- an O vacancy with added H near the interface of amorphous HfO2 on amorphous InGa3Zn2O8, 5.8 Å into the amorphous HfO2 from interface 1: HSE06 (remark: one site in one model; a lower structure may be missing; the passivant doesn't stay bonded at the defect; not checked against measurements) binding energy of H relative to interstitial H at 3.8 Å into the amorphous HfO2, positive for bound, EF at the a-InGa3Zn2O8 VBM -0.11 eV, Eb(H) referenced to H interstitial 3.8 Å inside a-HfO2, bound > 0, EF = midgap of a-InGa3Zn2O8 -0.11 eV, Eb(H) referenced to H interstitial 3.8 Å inside a-HfO2, bound > 0, EF = EC of a-InGa3Zn2O8 -0.11 eV